Calculated properties

## an O vacancy in amorphous In-Al oxide (In:Al = 2:1)
r2SCAN meta-GGA results
remark: a learned potential made the glass; probably too shallow; leaves out levels buried in the valence band; some of its traps are shallow in r2SCAN, and may ionise in a larger cell
standard deviation over sites of the occupied Kohn-Sham defect level, charge 0: 0.29 eV